Simulation summary

* tetragonal gold gallium antimonide (Au2GaSb) [I-42d], (110) surface, 8.0 Å thin film: DFT-HSE06 (remark: doubtful: it includes the strain energy of another functional's geometry) γ_surf 0.42 J/m²
* orthorhombic Ca-Mg-In compound Ca3Mg2In2(010) surface [Immm], 10.0 Å thin film: DFT-PBEsol γ_surf 0.83 J/m²
* tetragonal La2Zr2O5Te2(101) surface [I4/mmm], 8.1 Å thin film: DFT-HSE06 γ_surf 0.71 J/m²
* hexagonal Ta(0001) surface [P6_3/mmc], 9.3 Å thin film: r2SCAN+D3(BJ)+SOC γ_surf 4.12 J/m² [experiment: Ta (bcc, Im-3m): mean surface energy 2.8 J/m²]